Q: What does r2SCAN give for ordered CaZn2In1.5Ga0.5 (P-4m2)?
A: The real permittivity ε′ at 633 nm is -2.4 and the imaginary permittivity ε″ at 633 nm is 23.

Q: What does r2SCAN give for LaZn2Ge2 (I4/mmm)?
A: The reflection dip wavelength λ_dip is 440 nm and the dip reflectivity R_dip is 53 %.

Q: What does r2SCAN give for MnRh2As (Immm)?
A: The ρ × λ (worst axis) is 20.7 ×10⁻¹⁶ Ω m² and the degree of spin polarization of the current is 30 %.

Q: What does HSE06 give for Li2HfBr6 (P-31m)?
A: The calculated Eg is 4.34 eV.

Task: estimate the r2SCAN+rVV10 result for SnMgRb2Te4 (I-42m).
Answer: formation energy from the elements -0.93 eV per atom

Q: What does r2SCAN give for AgIrVO6 (P-31c)?
A: The ρ × λ (worst axis) is 131 ×10⁻¹⁶ Ω m².

Task: estimate the HSE06 result for MoNpBa2O6 (I4/m).
Answer: calculated Eg 1.39 eV

Task: estimate the r2SCAN result for SiO2 (Pna2_1).
Answer: Vzz at the Si nucleus -0.27 ×10²¹ V/m² and asymmetry parameter η of the Si EFG tensor 0.17